First-principles data

r²SCAN run on Mo (space group Im3̄m), B_i-C_i defect pair, supercell: 108 sites, separation: 1.64 Å, shared host neighbors: 3, Mo neighbors: 6 for B, 6 for C (remark: not checked against measurements; the interaction reaches far, so further shells and periodic images may matter) finished: binding energy (positive if they attract) = -0.124 eV
rev-vdW-DF2 run on activated complex for boron diffusion into the aluminum-terminated (110) face of Al₃Ti, 1.4 × 10¹⁴ B atoms/cm², between the preferred subsurface site in the top 2.15 Å and the preferred site 2.15–5 Å deep finished: largest displacement of a host atom = 0.71 Å, strain energy of the host lattice = 1.38 eV
HSE06 on r2SCAN geometries run on In-Zn-O in the amorphous phase (In:Zn at. ratio 1:3), Zn atom (bonded to 4 O; 3.00 Å from the defect) at interstitial H (charge +1; as a hydroxyl; nearest metals Zn at 2.4 Å, Zn at 2.4 Å, Zn at 2.5 Å, Zn at 2.5 Å and In at 3.0 Å) (remark: such values missed their lab check; a learned potential made the glass; includes a lasting rearrangement of the glass; the sign means little, as η is near 1) finished: quadrupole coupling C_Q of ⁶⁷Zn = -25.7 MHz
RPBE//rev-vdW-DF2 run on splitting of CNH* into NH* + C* on Si-terminated HfSi(210) (b < c < a axis setting) (remark: the surface itself rearranges; a much lower path may exist) finished: activation barrier from the adsorbed reactant = 1.32 eV
LAK on r2SCAN geometries run on amorphous In-Ga-Zn oxide (In:Ga:Zn = 2:1:1), In atom (neighbours O at 2.09, 2.12, 2.18 and 2.24 Å; H at 2.09 Å; nearest metal Zn at 3.11 Å; 2.09 Å from the defect) at an O vacancy with one H 2.0 Å away (charge 0; as H on metal; the missing O was bonded to 2 In and 2 Zn; the metals nearest to the vacant site are In at 2.1 Å, In at 2.2 Å, Zn at 2.2 Å, Zn at 2.4 Å and Zn at 3.4 Å) (remark: not checked against measurements; a learned potential made the glass; it may ionize in a larger cell; the isotropic part lacks core polarization; this form is never the stable one in HSE06) finished: isotropic ¹¹⁵In hyperfine coupling = 565 MHz, principal ¹¹⁵In hyperfine value (smallest in size) = 530 MHz, principal ¹¹⁵In hyperfine value (middle in size) = 535 MHz, principal ¹¹⁵In hyperfine value (largest in size) = 629 MHz
r2SCAN-D4//ωB97X-D3(BJ) run on reactant-side complex (gas-phase ligand exchange, SnCl₂ + Ga(CH₃)₃ → Sn(CH₃)Cl + Ga(CH₃)₂Cl), spin multiplicity 1 (remark: not checked against measurements) finished: enthalpy at 298 K relative to the separated reactants = -22.5 kJ/mol
r2SCAN+rVV10 run on HBr on AlN(101̄0) where each outermost Al holds one OH and each outermost N holds one H, coverage 1.08 per nm², reacted: split into Br (unbound) and H (on O), 1 Br-H bond opened (remark: not checked against measurements; the surface is metastable, as it has a lower form; other products may be lower) finished: reactive adsorption energy from the gas (negative if exothermic) = -0.94 eV
PBEsol run on In₂O₃ (space group Ia3̄), C-type structure, uniaxial tensile stress along [110] (remark: the same calculation in r2SCAN missed its lab check; earlier instabilities weren't tested) finished: ideal tensile strength (first peak of the true stress) = 15.7 GPa
CCSD(T)//ωB97X-D3(BJ) run on ligand redistribution SnCl₂(g) + AlI₃(g) → SnClI(g) + AlClI₂(g) (remark: not checked against measurements) finished: reaction enthalpy at 298 K = -23.7 kJ/mol
r2SCAN+rVV10 run on vacuum-separated Hf₀.₅Zr₀.₅O₂ (100) slab containing 6 cation planes and constructed from the non-centrosymmetric orthorhombic structure (space group Pca2_1), polar axis c, alternate Hf and Zr planes, termination 1 × (3 O → 2 N) on each side per 26 Å² cell (remark: not checked against measurements) finished: vacuum level at the polarization's positive face minus that at its negative face = -0.14 eV
HSE06 run on GaP, nearest-neighbor V_Ga–Si_Ga pair, charge -1, spin 1/2, about C1 symmetry, nucleus: P with 4 Ga at 2.36 to 2.38 Å, 3.84 Å from the atom with the most spin, the higher in isotropic coupling's size of 2 such (remark: the isotropic part lacks core polarization) finished: principal ³¹P hyperfine value (smallest in size) = 24.3 MHz, principal ³¹P hyperfine value (middle in size) = 25.1 MHz, principal ³¹P hyperfine value (largest in size) = 70.3 MHz
r2SCAN+rVV10//rev-vdW-DF2 run on C2H5 adsorbed on Ru(0001) precovered with 2.9 CH2CHCH2 per nm², 1.02 nm² cell (remark: the same calculation in rev-vdW-DF2 missed its lab check on clean surfaces) finished: formation energy (against CH4(g) and H2(g)) = 0.96 eV, change in adsorption energy from the clean surface (positive if weaker) = 0.25 eV
r2SCAN ΔSCF on r2SCAN+rVV10 geometries run on InGaZnO₄ (amorphous, 6.9 surface OH per nm²), O atom (in C3H7AlO; bonded to C and Al, and to Ga of the surface) of the adsorbed product of the step O-H* + O-AlMe(OiPr)* → (O)2Al(OiPr)* + CH4 (earlier: AlMe2(OiPr) monomer binds at O-H and loses Me as CH4), coverage 0.86 × 10¹⁴ cm⁻² (remark: its lab check passed, but had no case like this; one small patch, and a learned potential made the glass; the surface is metastable, as it has a lower form; the product may have lower forms) finished: core-level O 1s binding energy (from the vacuum level of the adsorbate-free surface, calibrated to one measured line) = 536.96 eV, core-level O 1s binding-energy shift (relative to the substrate's own line) = 2.41 eV, initial-state part of the O 1s shift (relative to the substrate's own line) = 1.20 eV, final-state (screening) part of the O 1s shift (relative to the substrate's own line) = 1.21 eV
HSE06 run on α-quartz SiO₂ (space group P3₂21), Tc_Si center, net spin moment: 3 μB for charge -2, 4 μB for charge -3, metastable defect configuration for charge -2 (remark: an unsure charge correction) finished: mass-weighted displacement ΔQ between the charge states (-2/-3) = 3.99 amu^½ Å, largest displacement of an atom between the charge states (-2/-3) = 0.38 Å
RPBE//rev-vdW-DF2 run on Rh(CH2CHCH)(CO)2 adsorbed on Rh(100) (remark: the same calculation in rev-vdW-DF2 missed its lab check) finished: formation energy (against Rh(s), CH4(g), H2O(g) and H2(g)) = 6.24 eV
r2SCAN with half a core hole run on In-Zn-O in the amorphous phase (In:Zn at. ratio 2:1), O atom (neighbours Zn at 2.05 Å (which has 5 O), In at 2.13 Å (6 O), In at 2.15 Å (6 O), In at 2.17 Å (6 O)), defect-free, melt-quenched sample 3, broadened by 1 eV, energy scale aligned to the experimental peak of ZnO (remark: not checked against measurements; a learned potential made the glass) finished: peak cross-section of the O K-edge absorption (1st of 3 peaks) = 0.87 Mb, peak cross-section of the O K-edge absorption (2nd of 3 peaks) = 0.88 Mb, peak cross-section of the O K-edge absorption (3rd of 3 peaks) = 1.03 Mb
TASK run on C_O + H near the interface of amorphous Al₂O₃ on amorphous InGaZnO₄, 0.1 Å from interface 2 on the amorphous InGaZnO₄ side (remark: one site in one model; a metastable level in HSE06; the glass itself may hold the carrier; the passivant doesn't stay bonded at the defect; its depth differs with its charge; the same calculation in HSE06 missed its lab check) finished: transition level above valence band of amorphous InGaZnO4 (+1/0) = 1.69 eV
ωB97X-D3(BJ) run on transition state for the gas-phase ligand-exchange reaction Sn(CH₃)Cl₃ + Al(CH₃)₃ → Sn(CH₃)₂Cl₂ + Al(CH₃)₂Cl, on the S = 0 spin surface finished: Al-Cl distance (forming bond) = 2.25 Å, Al-Cl Mayer bond order (forming bond) = 0.68
RPBE on rescaled rev-vdW-DF2 geometries run on ferromagnetic Ni(100) slab with one Ga-for-Ni substitution 5.2 Å below the surface (remark: the same calculation in rev-vdW-DF2 missed its lab check on pure metals) finished: substitution energy (Ga taken from gaseous GaH3 minus 3/2 H2, Ni returned to ferromagnetic solid Ni) = -2.10 eV
HSE06 on r2SCAN geometries run on am-Ga₂O₃, Ga atom (with a share of the trapped electrons; neighbours O at 1.87, 1.89 and 1.96 Å; nearest metal Ga at 2.49 Å; 1.41 Å from the defect) at an O vacancy (charge 0; the missing O was bonded to 2 Ga; nearest metals Ga at 1.4 Å, Ga at 1.6 Å, Ga at 2.7 Å, Ga at 3.6 Å and Ga at 3.6 Å) (remark: such values missed their lab check; a learned potential made the glass) finished: quadrupole coupling C_Q of ⁷¹Ga = 24.9 MHz, field-gradient asymmetry η = 0.61
PBEsol ΔSCF on HSE06 geometries run on SiO₂/4H-SiC(112̄0) interface, Si atom (bonded to 3 C at 1.89 to 1.94 Å and 1 Si at 2.43 Å; 1.5 Å from the defect's centre; 0.7 Å into the 4H-SiC from the interface) at an O vacancy (charge 0; 0.6 Å into the amorphous SiO2 from the interface) in a stack (remark: atoms' shifts narrowly missed their lab check; one small model of the interface; the frozen core made Si's shifts 12% too large in test molecules) finished: core-level Si 2p binding-energy shift (relative to the mean line inside the 4H-SiC without the defect) = -0.04 eV, initial-state part of the Si 2p shift (relative to the mean line inside the 4H-SiC without the defect) = -0.01 eV, final-state (screening) part of the Si 2p shift (relative to the mean line inside the 4H-SiC without the defect) = -0.03 eV
HSE06//r2SCAN+rVV10 run on fluorinated anatase TiO₂(001) with 4.7 terminal F/nm², after 2:1 F-for-O substitution at 1.6 O/nm², 1.28 nm² surface cell (remark: a rebuilt layer, which a real surface needn't reach) finished: highest occupied level of the slab's upper half (relative to vacuum) = -9.72 eV, lowest unoccupied level of the slab's upper half (relative to vacuum) = -5.79 eV
r2SCAN+rVV10 on rescaled r2SCAN geometries run on TiTaN₂ (space group I4₁/amd), F bound to the Ta vacancy (remark: not checked against measurements; the real crystal is probably full of vacancies, unlike this ideal one; the lone vacancy reconstructs, with one Ti atom moved from its own site to a site of Ta) finished: log10 of the vacancies per host atom needed to trap half of the F (100 °C) = -22.6, log10 of the vacancies per host atom needed to trap half of the F (400 °C) = -12.5, log10 of the vacancies per host atom needed to trap half of the F (800 °C) = -7.8
rev-vdW-DF2 run on SiH3SiH2SiH2 adsorbed on Si-terminated TaSi2(10-12) precovered with 7.9 CH3O per nm², 1.53 nm² cell (remark: this method missed its lab check on clean surfaces; the surface itself rearranges; the layer rearranges into a lower form than its reference; an adsorbed state may be short-lived; the layer has a lower arrangement that the search missed; the search may have missed a lower arrangement of the layer; may include a further rebuilding of the surface) finished: change in adsorption energy from the clean surface (positive if weaker) = 1.51 eV
HSE06 (relaxed in HSE06) run on O_i in a-In-Ga-Zn-O (In:Ga:Zn = 1:1:4), site adopting a peroxide structure at charge 0, where one O sits 2.00 Å from Zn and 2.20 Å from In, and the other 1.97 and 1.99 Å from two Zn, electron chemical potential at the CBM, energies relative to ½O₂ (remark: a learned potential made the glass; not checked against measurements, and a related check on crystals missed; one site in one model; includes a lasting rearrangement of the glass; a lower form of another sort isn't counted) finished: formation energy (charge -1) = 0.03 eV
r²SCAN run on hexagonal La₂O₃ (space group P3̄m1), Ni_La center, total magnetic moment 6 μB for q = +3 and 5 μB for q = +2 (remark: the same atoms are lower as another defect; the spin is unsure; one charge would lose its carrier to a band; the host also self-traps holes; such energies were too low in their lab check) finished: vertical photoionization energy (hole release from charge +3) = 0.57 eV
harmonic transition-state theory on optB88-vdW//rev-vdW-DF2 run on the reaction TiCpCl3* → TiCpCl2* + Cl* on Si-terminated C54-TiSi2(111) precovered with 8.8 Cl per nm², 1.36 nm² cell (remark: the same calculation in rev-vdW-DF2 missed its lab check on clean surfaces' barriers; the layer has a lower arrangement that the search missed; the surface itself rearranges; counts from the reactant's rearranged layer; the top may be too high, as its layer is in a higher form than the reactant's; the search may have missed a lower arrangement of the layer; may include a further rebuilding of the surface; no saddle, and the path may rise further; may be too fast, as any rise to the separated fragments isn't counted) finished: log10 of the reaction probability per collision from the gas (300 °C, if the layer doesn't block it) = -17.6
r2SCAN-D4/SMD//B3LYP-D4 run on the aqueous cleavage of the Si-O bond of Si(OH)3-OH by H3PO4 with H3O⁺, 3 further explicit waters, etchant at 1 mol/L, its parts already together, associative path (remark: this method missed its lab check; the change with temperature is unreliable) finished: log10 of the Eyring rate per bond in s⁻¹ (80 °C, 1 mol/L of preassociated etchant) = 3.1, log10 of the Eyring rate per bond in s⁻¹ (160 °C, 1 mol/L of preassociated etchant) = 2.9
r2SCAN+rVV10 run on hexafluorobutadiene adsorbed on Ge(100)-(2×1), with one Cl on each dimer atom, associative (non-dissociative) adsorption at 0.78 nm⁻² finished: net Bader charge on the adsorbate = 0.00 e, vacuum level shift on adsorption = -0.06 eV
r²SCAN run on amorphous Ga-Zn oxide (Ga:Zn = 1:5), O atom (bonded to 1 Ga and 2 Zn; 2.74 Å from the defect) at an O vacancy holding one H (charge -1; as H on metal; the missing O was bonded to 4 Zn; nearest metals Zn at 1.6 Å, Zn at 1.8 Å, Zn at 2.1 Å, Zn at 2.3 Å and Zn at 3.1 Å) (remark: such values missed their lab check; a learned potential made the glass; it may ionize in a larger cell; metals trap two of the electrons, and in HSE06 such forms are almost never as stable as charge +1) finished: quadrupole coupling C_Q of ¹⁷O = 4.88 MHz, field-gradient asymmetry η = 0.55
HSE06 on r2SCAN geometries run on amorphous oxide with a metal composition of In:Ga:Zn = 10:1:1, O atom (bonded to 2 Ga and 1 Zn at 1.86 to 1.97 Å), pristine, quenched model 6 (remark: such values missed their lab check; a learned potential made the glass) finished: quadrupole coupling C_Q of ¹⁷O = 4.71 MHz
r²SCAN run on CoAl (space group Pm3̄m), under (112)[1̄1̄1] shear, all other stress components relaxed finished: volume change (at 1.4% shear strain) = 0.0 %, volume change (at 3.5% shear strain) = 0.1 %, volume change (at 7% shear strain) = 0.3 %, volume change (at 10.5% shear strain) = 0.6 %, volume change (at 14% shear strain) = 1.0 %, volume change (at 17.5% shear strain) = 1.3 %